- 3C-gallium monophosphide, Cu-on-Ga substitution, net charge -2 e: r2SCAN (remark: such values missed their lab check, which had only other elements; one k-point can split like atoms by about 0.3 eV) P 2p ΔBE (initial state, defective minus perfect crystal, 4-atom average at 2.3 Å from the defect center) -1.07 eV, Ga 2p ΔBE (initial state, defective minus perfect crystal, 12-atom average at 3.8 Å from the defect center) -0.69 eV